First-principles data

A (100)-oriented surface of SiO2 (silicon dioxide) (#4) (13.0 Å film) was studied in r2SCAN+D3(BJ) (remark: doubtful: it includes the strain energy of another functional's geometry), where its surface energy σ equals 1.96 J m⁻². When SiO2 (amorphous) is measured, the mean surface energy is 0.27 J/m² (surface enthalpy).

Within r2SCAN, the (010) surface of GaAl2Sb3 (Imm2) (6.5 Å film) is found to have a surface energy σ of 0.70 J m⁻².